{"compound": "orthorhombic Co2Y2SiGe", "space_group": "Imma, orthorhombic", "method": "r2SCAN+rVV10", "calculated band gap [eV]": 0.00}
{"compound": "rhombohedral HfYN2", "space_group": "R-3m, rhombohedral", "method": "hybrid DFT (HSE06)", "calculated band gap [eV]": 0.00}
{"compound": "HfO2", "space_group": "P42/nmc", "system": "at 7.5 GPa", "method": "vdW-DF3-opt1", "calculated band gap [eV]": 4.57, "observed": "HfO2 (monoclinic, P21/c) at ambient pressure: band gap 5.8 eV"}
{"compound": "hexagonal Al2Pd4YLu", "space_group": "P-6m2, hexagonal", "method": "hybrid DFT (HSE06)", "calculated band gap [eV]": 0.00}
{"compound": "rhombohedral SnPbSSe", "space_group": "R3m, rhombohedral", "system": "-1% biaxial strain in the (0001) plane", "method": "DFT (PBEsol)", "calculated band gap [eV]": 0.00}
{"compound": "cubic Pb6SiO8", "space_group": "F-43m, cubic", "system": "on the lattice of Sn6SiO8", "method": "WC", "calculated band gap [eV]": 1.75}
{"compound": "rhombohedral AlGaN2", "space_group": "R3m, rhombohedral", "system": "+2% biaxial strain in the (10-10) plane, other dimensions held", "method": "DFT (r2SCAN)", "calculated band gap [eV]": 2.70}
{"compound": "trigonal AuSr2", "space_group": "P-3m1, trigonal", "method": "MS0", "calculated band gap [eV]": 0.00}
{"compound": "tetragonal Al2Zr3Sc", "space_group": "P-4m2, tetragonal", "system": "on the lattice of ScZr3Sn2", "method": "vdW-DF-C09", "calculated band gap [eV]": 0.00}
{"compound": "rhombohedral aluminium carbide", "space_group": "R-3m, rhombohedral", "system": "+1.12% shear strain between [1-100] and [0001]", "method": "hybrid DFT (HSE06)", "calculated band gap [eV]": 2.17, "observed": "unstrained Al4C3 (R-3m): band gap 2.0 eV (approximate value)"}
{"compound": "monoclinic RuNi3Nb8", "space_group": "C2/m, monoclinic", "system": "-1% biaxial strain in the (001) plane", "method": "N12", "calculated band gap [eV]": 0.00}
{"compound": "tetragonal Li2NaBrI2", "space_group": "I4/mmm, tetragonal", "system": "at 4 GPa", "method": "DD-r2SCANH", "calculated band gap [eV]": 6.87}
{"compound": "orthorhombic AlNaH2", "space_group": "Cmcm, orthorhombic", "method": "GW (G0W0 from HSE06)", "calculated band gap [eV]": 1.99}
{"compound": "Al2PAs", "space_group": "P-4m2", "system": "at 4 GPa", "method": "PBEsol+D3(BJ)", "calculated band gap [eV]": 0.97}
{"compound": "tetragonal AgCu2Pd", "space_group": "P4/mmm, tetragonal", "method": "DFT (PBEsol)", "calculated band gap [eV]": 0.00}
{"compound": "SnPb3Te4", "space_group": "Pm-3m", "method": "PBE0", "calculated band gap [eV]": 1.19}